First-principles data

Calculations on gaseous SnEtCl2 (name: dichloro(ethyl)tin) with CCSD(T)//ωB97X-D3(BJ) (remark: not checked against measurements) yield a vertical ionization energy of 8.54 eV, an adiabatic ionization energy of 7.66 eV, a vertical electron affinity of 2.49 eV, an adiabatic electron affinity of 3.11 eV and an anion vertical detachment energy of 3.50 eV.

With r2SCAN-D4//ωB97X-D3(BJ), we obtain for gaseous GaMeF2 (name: difluoro(methyl)gallium) (remark: this method's mean absolute error is over its lab check's limit) a vertical ionization energy of 11.71 eV.

Calculations on gaseous OAc (name: the neutral radical of the acetato ligand) with ωB97M-V//ωB97X-D3(BJ) (remark: not checked against measurements) yield a vertical ionization energy of 11.15 eV, an adiabatic ionization energy (the cation is rearranged) of 7.61 eV, a vertical electron affinity of 2.57 eV and an anion vertical detachment energy of 3.63 eV.

Calculations on gaseous GeH4 (name: germane) with PBE0-D3(BJ)//ωB97X-D3(BJ) yield a vertical ionization energy of 12.10 eV.

Calculations on gaseous SiH3O (name: siloxy radical) with CCSD(T)//ωB97X-D3(BJ) (remark: not checked against measurements) yield a vertical ionization energy of 11.53 eV, an adiabatic ionization energy (the cation is rearranged) of 6.15 eV, a vertical electron affinity of 2.79 eV and an anion vertical detachment energy of 3.69 eV.

With CCSD(T)//ωB97X-D3(BJ), we obtain for gaseous SbMe2(NCO) (name: (isocyanato)dimethylantimony) (remark: not checked against measurements) a vertical ionization energy of 9.04 eV, an adiabatic ionization energy of 8.61 eV, an adiabatic electron affinity of 0.54 eV and an anion vertical detachment energy of 2.08 eV.

With ωB97M-V//ωB97X-D3(BJ), we obtain for gaseous GaCl3(NCMe) (name: (acetonitrile)trichlorogallium) (remark: not checked against measurements) a vertical ionization energy of 10.74 eV, an adiabatic ionization energy of 9.90 eV, an adiabatic electron affinity (the anion is in loosely held pieces) of 1.54 eV and an anion vertical detachment energy (the anion is in loosely held pieces) of 3.74 eV.

Calculations on gaseous GaMe2(SiMe3) (name: dimethyl(trimethylsilyl)gallium) with r2SCAN-D4//ωB97X-D3(BJ) (remark: not checked against measurements) yield a vertical ionization energy of 7.95 eV, an adiabatic ionization energy of 7.20 eV, an adiabatic electron affinity of 0.31 eV and an anion vertical detachment energy of 0.96 eV.

With r2SCAN-D4//ωB97X-D3(BJ), we obtain for gaseous ZrCl2Br (name: bromodichlorozirconium) a vertical ionization energy of 7.92 eV.

Calculations on gaseous ZnEt(iPr) (name: ethyl(isopropyl)zinc) with PBE0-D3(BJ)//ωB97X-D3(BJ) yield a vertical ionization energy of 8.12 eV.

Calculations on gaseous RhCp(py) (name: (cyclopentadienyl)(pyridine)rhodium) with B2GP-PLYP-D3(BJ)//ωB97X-D3(BJ) (remark: not checked against measurements) yield a vertical ionization energy of 7.25 eV, an adiabatic ionization energy (the cation is rearranged) of 6.58 eV and an adiabatic electron affinity (the anion is rearranged) of 0.28 eV.

Calculations on gaseous Si(NH2)(OMe)2 (name: amidodimethoxosilicon) with ωB97M-V//ωB97X-D3(BJ) (remark: not checked against measurements) yield a vertical ionization energy of 7.45 eV, an adiabatic ionization energy of 5.69 eV, a vertical electron affinity of 0.45 eV, an adiabatic electron affinity of 1.32 eV and an anion vertical detachment energy of 2.16 eV.

Calculations on gaseous CoHF2 (name: difluorohydridocobalt) with CCSD(T)//ωB97X-D3(BJ) (remark: not checked against measurements; spin-contaminated) yield a vertical ionization energy of 11.16 eV, an adiabatic ionization energy (the cation is rearranged) of 8.08 eV, a vertical electron affinity of 2.01 eV and an adiabatic electron affinity of 2.86 eV.

With r2SCAN-D4//ωB97X-D3(BJ), we obtain for gaseous HMe-amd (name: N,N'-dimethylacetamidine) (remark: this method's mean absolute error is over its lab check's limit) a vertical ionization energy of 8.00 eV.

With PBE0-D3(BJ)//ωB97X-D3(BJ), we obtain for gaseous GeCl3(acac) (name: (acetylacetonato)trichlorogermane) (remark: not checked against measurements) a vertical ionization energy of 9.46 eV, an adiabatic ionization energy (the cation is rearranged) of 8.87 eV, a vertical electron affinity of 0.96 eV, an adiabatic electron affinity of 1.52 eV and an anion vertical detachment energy of 1.99 eV.

With CCSD(T)//ωB97X-D3(BJ), we obtain for gaseous RuOF (name: fluorooxoruthenium) (remark: not checked against measurements; a ground state's spin is unsure) a vertical ionization energy of 9.12 eV, an adiabatic ionization energy of 9.13 eV, a vertical electron affinity of 2.02 eV and an adiabatic electron affinity of 1.89 eV.

Calculations on gaseous PMe3 (name: trimethylphosphine) with B2GP-PLYP-D3(BJ)//ωB97X-D3(BJ) yield a vertical ionization energy of 8.45 eV.

Calculations on gaseous SeI (name: selenium monoiodide) with ωB97M-V//ωB97X-D3(BJ) (remark: not checked against measurements) yield a vertical ionization energy of 8.88 eV, an adiabatic ionization energy of 8.84 eV and an adiabatic electron affinity of 2.44 eV.

Calculations on gaseous InCl(NH3) (name: amminechloroindium) with B2GP-PLYP-D3(BJ)//ωB97X-D3(BJ) (remark: not checked against measurements) yield a vertical ionization energy of 8.67 eV, an adiabatic ionization energy of 8.19 eV, an adiabatic electron affinity (the anion is in loosely held pieces) of 0.16 eV and an anion vertical detachment energy (the anion is in loosely held pieces) of 0.62 eV.

Calculations on gaseous Ir(allyl)(CO) (name: (allyl)(carbonyl)iridium) with B2GP-PLYP-D3(BJ)//ωB97X-D3(BJ) (remark: not checked against measurements) yield a vertical ionization energy of 7.80 eV, an adiabatic ionization energy of 7.65 eV, a vertical electron affinity of 1.05 eV, an adiabatic electron affinity of 1.25 eV and an anion vertical detachment energy of 1.38 eV.

Calculations on gaseous RhOI (name: iodooxorhodium) with CCSD(T)//ωB97X-D3(BJ) (remark: not checked against measurements) yield a vertical ionization energy of 9.18 eV and an adiabatic electron affinity of 2.93 eV.

Calculations on gaseous BiF (name: bismuth monofluoride) with ωB97M-V//ωB97X-D3(BJ) (remark: not checked against measurements) yield a vertical ionization energy of 8.38 eV, an adiabatic ionization energy of 8.35 eV, a vertical electron affinity of 1.32 eV, an adiabatic electron affinity of 1.46 eV and an anion vertical detachment energy of 1.48 eV.

Calculations on gaseous AsHF2 (name: difluoroarsine) with B2GP-PLYP-D3(BJ)//ωB97X-D3(BJ) yield a vertical ionization energy of 11.26 eV.

Calculations on gaseous TiF2Cl2 (name: dichlorodifluorotitanium) with ωB97M-V//ωB97X-D3(BJ) yield a vertical ionization energy of 12.25 eV.

With ωB97M-V//ωB97X-D3(BJ), we obtain for gaseous Hf(NMe2)2(NEtMe) (name: bis(dimethylamido)(ethylmethylamido)hafnium) (remark: not checked against measurements) a vertical ionization energy of 5.38 eV and an adiabatic ionization energy of 5.19 eV.

Calculations on gaseous Ti(OH)4 (name: tetrahydroxotitanium) with ωB97M-V//ωB97X-D3(BJ) (remark: not checked against measurements) yield a vertical ionization energy of 11.43 eV, an adiabatic ionization energy of 10.37 eV, an adiabatic electron affinity of 0.51 eV and an anion vertical detachment energy of 1.39 eV.

With r2SCAN-D4//ωB97X-D3(BJ), we obtain for gaseous PH2(OEt) (name: ethoxyphosphine) (remark: not checked against measurements) a vertical ionization energy of 9.64 eV and an adiabatic ionization energy of 8.51 eV.

With r2SCAN-D4//ωB97X-D3(BJ), we obtain for gaseous GeH3(NEt2) (name: (diethylamino)germane) (remark: not checked against measurements) a vertical ionization energy of 7.78 eV and an adiabatic ionization energy of 7.27 eV.

With ωB97M-V//ωB97X-D3(BJ), we obtain for gaseous BF2Cl (name: chlorodifluoroborane) a vertical ionization energy of 12.87 eV and an adiabatic ionization energy of 12.45 eV.

Calculations on gaseous SiEt (name: ethylsilicon) with B2GP-PLYP-D3(BJ)//ωB97X-D3(BJ) (remark: not checked against measurements) yield a vertical ionization energy of 6.96 eV, an adiabatic ionization energy of 6.77 eV, a vertical electron affinity of 0.74 eV and an anion vertical detachment energy of 0.87 eV.

With PBE0-D3(BJ)//ωB97X-D3(BJ), we obtain for gaseous Al(OiPr) (name: isopropoxoaluminium) (remark: not checked against measurements) a vertical ionization energy of 8.63 eV and an adiabatic ionization energy of 8.48 eV.

With B2GP-PLYP-D3(BJ)//ωB97X-D3(BJ), we obtain for gaseous SOCl (name: chlorooxosulfur) (remark: not checked against measurements) a vertical ionization energy of 9.65 eV, an adiabatic ionization energy of 9.51 eV and a vertical electron affinity of 1.42 eV.